Computed values

We ran DFT (r2SCAN) on ThIn in Cmcm and found that its heat of formation is -0.4 eV atom⁻¹. When CsKAu2S4 in P4/mnc is calculated with an optimally tuned hybrid (PBE-based, with a spin-orbit correction), the theoretical E_g,dir − E_g,fund (OT hybrid functional) is 0.48 eV. When ordered chalcopyrite zinc tin phosphide is calculated with an optimally tuned hybrid (PBE-based), the tuned short-range Fock exchange fraction α is 21.7 % and the second central moment of the Wannier function used in the tuning procedure is 3.04 Å². We ran r²SCAN+U on MnV4O5 in C2/m and found that its ρ_calc is 5.50 g/cc and its ΔE vs. competing phases is 49 meV per atom. We ran r²SCAN+rVV10 on Tl2CuSbSe3 in P2_13 and found that its magnetic moment is 0.0 μB per atom. We ran r²SCAN+U on Ni2F7 in Cm and found that its cell volume per atom is 12 Å^3/atom. When K2NiF4-type potassium tetrafluorocobaltate(II) in I4/mmm is calculated with r²SCAN+rVV10, the ρ_calc is 3.36 g/cc, the ΔE vs. competing phases is -8 meV per atom and the atomization energy per atom is 4.23 eV atom⁻¹. Experiment gives K2CoF4 (I4/mmm) a density of 3.22 g/cm³. When GdCo2Ni2B4 in Pmmn is calculated with DFT (r2SCAN), the magnetic moment is 0.0 μB per atom. We ran DFT (r2SCAN) on Sr14Al8Ge3 in R-3 and found that its magnetic moment is 0.0 μB per atom. We ran DFT (r2SCAN) on NdMnO3 (neodymium manganite) in Pnma (remark: 4f moments left out) and found that its maximum local magnetic moment is 3.39 Bohr magnetons, its J_s is 0.79 T, its abs(P(E_F)) is 100 % and its lowest energy among non-FM spin configurations, referenced to FM is 12 meV per magnetic atom. In the lab, NdMnO3 (Pnma) shows an ordered moment of 4.1 μB (orthorhombic perovskite, for Mn, 2 K, A-type antiferromagnetic Mn order, neutron powder diffraction). We ran r²SCAN+rVV10 on Li3FeSe2I2 in Pmc2_1 and found that its cell volume per atom is 27 Å^3/atom. When Gd2Bi in P6_3/mmc is calculated with DFT-PBE, the heat of formation is -0.6 eV atom⁻¹.